transition-state theory on RPBE-D3(0) on r2SCAN+rVV10 geometries run on single neon atom on a pristine suspended single-layer 1H-WSe2 membrane (remark: not checked against measurements; rough, by a factor of ten or more; no tunnelling) finished: log10 of the through-sheet barrier-crossing rate (s⁻¹ per pore, from the gas phase at 1 bar, 25 °C) = -129.1, log10 of the through-sheet barrier-crossing rate (s⁻¹ per pore, from the gas phase at 1 bar, 400 °C) = -53.8
transition-state theory on r2SCAN+rVV10 run on one He atom on free-standing graphene with a divacancy whose 4 rim atoms are replaced by N (remark: not checked against measurements; rough, by a factor of ten or more; no tunnelling) finished: log10 of the through-sheet barrier-crossing rate (s⁻¹ per pore, from the gas phase at 1 bar, 25 °C) = -22.7, log10(A/s⁻¹) for barrier crossing through the sheet, per pore, from the gas at 1 bar and 25 °C = 5.7, log10 of the through-sheet barrier-crossing rate (s⁻¹ per pore, from the gas phase at 1 bar, 400 °C) = -6.4, log10(A/s⁻¹) for barrier crossing through the sheet, per pore, from the gas at 1 bar and 400 °C = 6.2
transition-state theory on r2SCAN+rVV10 run on single argon atom on a pristine suspended single-layer 1H-WS2 membrane (remark: not checked against measurements; rough, by a factor of ten or more; no tunnelling) finished: log10 of the through-sheet barrier-crossing rate (s⁻¹ per pore, from the gas phase at 1 bar, 25 °C) = -240.1, log10(A/s⁻¹) for barrier crossing through the sheet, per pore, from the gas at 1 bar and 25 °C = 4.9, log10 of the through-sheet barrier-crossing rate (s⁻¹ per pore, from the gas phase at 1 bar, 400 °C) = -103.3, log10(A/s⁻¹) for barrier crossing through the sheet, per pore, from the gas at 1 bar and 400 °C = 5.2
transition-state theory on RPBE-D3(0) on r2SCAN+rVV10 geometries run on one H2O molecule on free-standing nanoporous graphene (one C6 ring removed, 6 edge atoms each passivated by one H) (remark: not checked against measurements; rough, by a factor of ten or more; no tunnelling) finished: log10 of the through-sheet barrier-crossing rate (s⁻¹ per pore, from the gas phase at 1 bar, 25 °C) = -12.1, log10 of the through-sheet barrier-crossing rate (s⁻¹ per pore, from the gas phase at 1 bar, 400 °C) = -2.6
transition-state theory on r2SCAN+rVV10 run on one Ne atom on free-standing pristine monolayer 1T-PtSe2 (remark: not checked against measurements; bonds of the sheet break open; may not be converged; rough, by a factor of ten or more; no tunnelling) finished: log10 of the through-sheet barrier-crossing rate (s⁻¹ per pore, from the gas phase at 1 bar, 25 °C) = -88.6, log10(A/s⁻¹) for barrier crossing through the sheet, per pore, from the gas at 1 bar and 25 °C = 5.9, log10 of the through-sheet barrier-crossing rate (s⁻¹ per pore, from the gas phase at 1 bar, 400 °C) = -35.7, log10(A/s⁻¹) for barrier crossing through the sheet, per pore, from the gas at 1 bar and 400 °C = 6.2
transition-state theory on RPBE-D3(0) on r2SCAN+rVV10 geometries run on one HCl molecule on free-standing monolayer h-BN with a ten-atom hole (two fused rings) whose 8 rim atoms each carry one H, the relaxed defect's two sides differ, and one is called the upper (remark: not checked against measurements; rough, by a factor of ten or more; no tunnelling) finished: log10 of the through-sheet barrier-crossing rate (s⁻¹ per pore, from the gas phase at 1 bar, 25 °C) = 6.0, log10 of the through-sheet barrier-crossing rate (s⁻¹ per pore, from the gas phase at 1 bar, 400 °C) = 5.9
transition-state theory on rev-vdW-DF2 on r2SCAN+rVV10 geometries run on single argon atom on a perfect, unsupported monolayer of hexagonal BN (remark: not checked against measurements; bonds of the sheet break open; rough, by a factor of ten or more; no tunnelling) finished: log10 of the through-sheet barrier-crossing rate (s⁻¹ per pore, from the gas phase at 1 bar, 25 °C) = -213.2, log10 of the through-sheet barrier-crossing rate (s⁻¹ per pore, from the gas phase at 1 bar, 400 °C) = -91.2